First-principles data

HISS gives Nb5WCo4 (space group P4/mmm) (+0.75% uniaxial strain along [001]) a calculated band gap of 0.00 eV.
r2SCAN meta-GGA gives Hf2MnIr2NiAl2 (space group P-4m2, no. 115) an elastic constant C33 of 287.9 GPa, an elastic constant C44 of 101.5 GPa, a Poisson's ratio (Hill average) of 0.314, a longitudinal speed of sound in a polycrystal of 5.021 km/s, a transverse speed of sound in a polycrystal of 2.617 km/s and an elastic Debye temperature of 355.6 K.